First-principles data

We ran ωB97X-D3(BJ) on gaseous Co(iPr-amd)2⁻ (triplet, anion of: bis(N,N'-diisopropylacetamidinato)cobalt) (remark: the ion is at best metastable) and found that its zero-point energy correction is 13.237 eV.
When gaseous CoCp(CO)(NCMe)⁺ (doublet, cation of: (acetonitrile)(carbonyl)(cyclopentadienyl)cobalt) is calculated with ωB97X-D3(BJ), the zero-point energy correction is 3.856 eV.
When gaseous Pt(NH2)(acac)⁺ (doublet, cation of: (acetylacetonato)(amido)platinum) is calculated with ωB97X-D3(BJ), the zero-point energy correction is 3.815 eV.
We ran ωB97X-D3(BJ) on gaseous Ru(CO)2(tBu-dad)⁻ (doublet, anion of: dicarbonyl(1,4-di-tert-butyl-1,4-diazabutadiene)ruthenium) and found that its zero-point energy correction is 8.364 eV.
We ran ωB97X-D3(BJ) on gaseous Mo(vtms)(CO)4⁻ (doublet, anion of: tetracarbonyl(vinyltrimethylsilane)molybdenum) and found that its zero-point energy correction is 5.113 eV.
We ran ωB97X-D3(BJ) on gaseous ScH(iPr)2 (name: hydridodiisopropylscandium) and found that its zero-point energy correction is 5.132 eV.
We ran ωB97X-D3(BJ) on gaseous Co(vtms)(CO)2(NO)⁺ (doublet, cation of: dicarbonyl(nitrosyl)(vinyltrimethylsilane)cobalt) and found that its zero-point energy correction is 4.855 eV.